DFT results

Calculations on an O atom (bonded to 2 In, 1 Ga and 1 Zn; 2.87 Å from the defect) at interstitial H (charge +1; as a hydroxyl; nearest metals Ga at 2.3 Å, Ga at 2.6 Å, In at 2.7 Å, Ga at 2.8 Å and In at 3.0 Å) in amorphous indium gallium zinc oxide with an atomic ratio of In:Ga:Zn = 1:2:1 with r²SCAN (remark: such values missed their lab check; a learned potential made the glass) yield a ¹⁷O C_Q of -3.52 MHz and an electric-field-gradient (EFG) asymmetry η of 0.27.
With r²SCAN, we obtain for an O atom (bonded to 1 In and 3 Zn; 3.28 Å from the defect) at an O vacancy holding one H (charge -1; as H on metal; the missing O was bonded to 1 In and 3 Zn; nearest metals Zn at 1.7 Å, Zn at 1.9 Å, In at 2.1 Å, Zn at 2.6 Å and Zn at 2.9 Å) in non-crystalline In-Zn oxide of metal composition In:Zn = 1:5 (remark: such values missed their lab check; a learned potential made the glass; it may ionize in a larger cell; metals trap two of the electrons, and in HSE06 such forms are almost never as stable as charge +1) a ¹⁷O C_Q of -2.26 MHz and an electric-field-gradient (EFG) asymmetry η of 0.57.
With HSE06 on r2SCAN geometries, we obtain for an O atom (bonded to 2 Ga and 1 Zn; 3.59 Å from the defect) at interstitial H (charge -1; as a hydroxyl; nearest metals Zn at 2.4 Å, Ga at 2.5 Å, Ga at 2.6 Å, Zn at 2.7 Å and Ga at 3.0 Å) in non-crystalline Ga-Zn oxide of metal composition Ga:Zn = 1:1 (remark: such values missed their lab check; a learned potential made the glass; metals trap two of the electrons; includes a lasting rearrangement of the glass) a ¹⁷O C_Q of 5.23 MHz.
Calculations on an O atom (bonded to 1 In and 3 Zn; 3.61 Å from the defect) at an O vacancy holding one H (charge -1; as H on metal; the missing O was bonded to 1 Ga and 3 Zn; nearest metals Ga at 1.8 Å, Zn at 2.0 Å, Zn at 2.0 Å, Zn at 2.6 Å and In at 3.3 Å) in amorphous indium gallium zinc oxide with an atomic ratio of In:Ga:Zn = 1:3:6 with r²SCAN (remark: such values missed their lab check; a learned potential made the glass; it may ionize in a larger cell; metals trap two of the electrons, and in HSE06 such forms are almost never as stable as charge +1) yield a ¹⁷O C_Q of -2.65 MHz and an electric-field-gradient (EFG) asymmetry η of 0.12.